DFT results

r²SCAN on r²SCAN+rVV10 geometries run on clean Rh(111), surface Rh atom (bonded to 9 Rh, and to S of the adsorbate; 0.1 Å above the adsorbate-free surface's top heavy atom; one of 2 alike) beside intact adsorbed H2S, coverage 1.01 per nm² (remark: at best metastable, as a reacted form is lower) finished: Bader effective charge of rhodium in the ground state = -0.01 e, net Bader charge of the core-ionized rhodium atom, core-hole charge included = -0.11 e